Crystal; Symmetry; System; Functional; Mean distance to the nearest neighbour [Å]; Distance between the film's outermost nuclei [Å]; Shortest distance between two atoms [Å]
(100) TaMoC2 surface; Imm2, No. 44; film 5.9 angstroms in thickness; DFT (PBEsol); 2.084; 4.302; 1.998